{"compound": "the gas-phase dissociative electron attachment e⁻ + MoF5(NCO) → MoF4(NCO) + F⁻", "method": "r2SCAN-D4//ωB97X-D3(BJ)", "remark": "not checked against measurements", "thermochemical threshold energy at 0 K [eV]": 0.78}